Computed values

When the (0 0 1) facet of NiSi [Pmmn] (film thickness 14.0 Å) is calculated with RPBE, the surface energy is 1.8 J/m².

We ran PBEsol on a (110) film of TaC (ca. 9 Å thick, outermost tantalum exchanged for vanadium) and found that its work function is 4.5 eV.

When the (1 0 0) facet of ZnBaPF [P4/nmm] (film thickness 4.2 Å) is calculated with r2SCAN, the electron affinity is 2.7 eV.

When a sheet of Sb₄Se₃Te₃ [C2/m] (2 ML) is calculated with PBE+D3, the mean electron effective mass is 0.10 electron masses.

We ran SevenNet-0 (machine-learned potential) on CdSiNSb [P3m1] and found that its lowest optical phonon at the zone centre (negative if imaginary) is 50.63 cm⁻¹.

We ran r²SCAN+D3(BJ) on a neutral platinum vacancy (V_Pt) in Al₃Pt₂ [P-3m1] (supercell size: 45 atoms, chemical potential limit: Al-rich) (remark: doubtful: it includes the strain energy of another functional's geometry) and found that its formation energy is 0.8 eV.

When K5AuSb2 [R-3m] is calculated with PBE, the lattice constant a is 5.973 Å, the lattice constant c is 29.03 Å, the density is 3.532 g/cm³, the mean distance to the nearest neighbour is 3.251 Å and the shortest distance between two atoms is 2.677 Å.

When a neutral carbon vacancy (V_C) in WNb₂CN₂ [P3m1] (24-site supercell) is calculated with r²SCAN+D3(BJ), the density of states within about 0.4 eV of the Fermi level is 0.319 states/eV per atom.